Simulation summary

ordered Ga₀.₈₇₅Al₀.₁₂₅As (space group F4̄3m), Mg_Al center, ordered alloy / DFT-r2SCAN / Bader charge of the Mg atom (defect charge -1): 1.59 e